Q: What does PBEsol give for the Mo-terminated A15 Mo3Al(001) / 4 atomic planes of hcp Ru(0001) / Mo-terminated A15 Mo3Al(001) junction (listed from the bottom up, matched at 4:15:4 surface cells, strained by up to 2.3%, each crystal's close-packed rows turned from the last one's by 14° then 14°) (remark: the same calculation in r2SCAN missed its lab check; an idealized interface; a layer is distorted or partly rebuilt; a lower structure may exist)?
A: The work of adhesion (between the Ru and the upper Mo3Al) is 5.09 J/m².

Task: estimate the rev-vdW-DF2 result for the band of the antisymmetric C-H stretch of CH2 bonded to C and Zn (one mode per cell) at the reacting site after the step O-H* + ZnEt2 → O-ZnEt* + C2H6 on hydroxylated ($\bar{1}$11) surface of monoclinic HfO$_{2}$ with 2.3 terminal OH/nm² and 2.3 bridging OH/nm² (1.3 nm² cell) (remark: such values missed their lab check in r2SCAN+rVV10; the product may have lower forms).
Answer: harmonic wavenumber 2988 cm-1

Q: What does CCSD(T)//ωB97X-D3(BJ) give for dissociative ionization of gaseous MoCl(OH) by electron impact to give MoCl + OH⁺ + 2 e⁻ (remark: not checked against measurements)?
A: The thermochemical threshold energy at 0 K is 17.02 eV.

Q: What does r2SCAN give for an O atom (bonded to 3 In and 1 Zn; 3.35 Å from the defect) at interstitial H (charge +1; as a hydroxyl; nearest metals Zn at 2.4 Å, Zn at 2.6 Å, In at 2.6 Å, In at 2.8 Å and In at 3.0 Å) in amorphous oxide of In and Zn in the atomic ratio 1:1 (remark: such values missed their lab check; a learned potential made the glass)?
A: The quadrupole coupling C_Q of ¹⁷O is -1.27 MHz and the field-gradient asymmetry η is 0.80.

Task: estimate the r²SCAN+rVV10//rev-vdW-DF2 result for SiF2I2 adsorbed on Si-terminated tetragonal WSi2(112) (remark: the same calculation in rev-vdW-DF2 missed its lab check).
Answer: adsorption energy (negative if bound) -0.56 eV and formation energy (against HF(g), SiH4(g), HI(g) and H2(g)) -4.55 eV

Q: What does rev-vdW-DF2 give for molybdenum adatom on free-standing single-layer phosphorene (remark: the same atoms are lower as another defect; such values missed their lab check)?
A: The transition level above valence band (+1/0) is -0.43 eV, the transition level below conduction band (+1/0) is 1.21 eV, the transition level relative to the vacuum level (+1/0) is -5.58 eV, the transition level above valence band (0/-1) is 0.88 eV, the transition level below conduction band (0/-1) is -0.10 eV and the transition level relative to the vacuum level (0/-1) is -4.27 eV.

Task: estimate the r²SCAN+rVV10 result for Zn-W co-doped h-BN-like AlN (25% Zn, 8.33% W of cation sites), constrained to be planar (stress-free, one quasi-random Al32Zn12W4N48 cell) (remark: not checked against measurements; an electronic state is unsure).
Answer: lattice constant a 3.346 Å and lattice constant c 4.299 Å

Task: estimate the rev-vdW-DF2//r²SCAN+rVV10 result for hexafluorobutadiene adsorbed on Si(100)-(2×1), with one OH and one H on each dimer, and every OH on the same side of the row (coverage 0.85 per nm², intact) (remark: not checked against measurements; at best metastable, as a reacted form is lower in r2SCAN+rVV10).
Answer: adsorption energy (negative if bound) -0.34 eV

Q: What does r²SCAN+rVV10//rev-vdW-DF2 give for CHCHCCHCH(ads) on CoSi$_{2}$(110) with Co/Si termination (remark: the same calculation in rev-vdW-DF2 missed its lab check)?
A: The formation energy (against CH4(g) and H2(g)) is 4.84 eV.

Q: What does HSE06 give for iron in an interstitial position in 4H-SiC (net spin 2 μB at charge 0 and 1 μB at charge -1)?
A: The mass-weighted displacement ΔQ between the charge states (0/-1) is 1.57 amu^½ Å and the largest displacement of an atom between the charge states (0/-1) is 0.16 Å.

Q: What does transition-state theory on optB88-vdW//r²SCAN+rVV10 give for Mo(CO)6 adsorbed on a full inhibitor layer of butanoic acid (bound by nPrCOOH + OH* → C4H7O2* + H2O; 4.5 per nm²), less one molecule per cell, on amorphous Al$_{2}$O$_{3}$ surface with an OH density of 7.2 nm⁻² (1.11 nm² cell, gas at 10 Pa) (remark: not checked against measurements; one patch of a glass that a learned potential made; the reference layer relaxed to a lower form; the slab has a lower form; with estimated vibrations)?
A: The log10 of the equilibrium fractional coverage by the intact molecule, ignoring reactions (250 °C) is -2.8.

Q: What does PBEsol give for a random distribution of nitrogen vacancies in TaN (P$\bar{6}$m2) (11.8 per 100 lattice sites, or 24% of the N sites)?
A: The shortest distance from N to the nearest N is 2.81 Å, the shortest distance from N to the nearest Ta is 2.12 Å and the shortest distance from Ta to the nearest Ta is 2.51 Å.

Q: What does PBE0-D3(BJ)//ωB97X-D3(BJ) give for gaseous POBr3 (name: tribromooxophosphorus) (remark: not checked against measurements)?
A: The vertical ionization energy is 10.67 eV, the adiabatic ionization energy is 10.38 eV, the vertical electron affinity is 1.09 eV, the adiabatic electron affinity is 2.33 eV and the anion vertical detachment energy is 3.41 eV.

Task: estimate the harmonic transition-state theory on RPBE//rev-vdW-DF2 result for the elementary step Rh(CO)* + * → Rh* + CO* on Rh(211).
Answer: log10 of the forward rate constant in s⁻¹ (200 °C) 11.2, log10 of the forward rate constant in s⁻¹ (300 °C) 11.5, log10 of the forward rate constant in s⁻¹ (400 °C) 11.7 and log10 of the backward rate constant in s⁻¹ (300 °C, per site at unit coverages) 10.9

Q: What does B3LYP-D4/C-PCM give for the first transition state in the aqueous cleavage of the Si-Si bond of SiH(OH)-SiH2 in the ring SiH(OH)(SiH2)4 (a cluster model of amorphous silicon) by HF (3 further explicit waters, etchant at 1 mol/L, associative path; at this point: Si-F forms and 2 H transfers)?
A: The Si-Si distance (bond to the leaving group) is 2.447 Å, the magnitude of the imaginary frequency is 464 cm-1, the Si-F distance (forming bond) is 1.926 Å and the angle between the forming bond and the bond to the leaving group is 177 degrees.

Q: What does PBE0-D3(BJ)//ωB97X-D3(BJ) give for gaseous Zr(OiPr)4 (name: tetraisopropoxozirconium) (remark: not checked against measurements; the ion is at best metastable)?
A: The adiabatic electron affinity is -0.45 eV and the anion vertical detachment energy is 1.11 eV.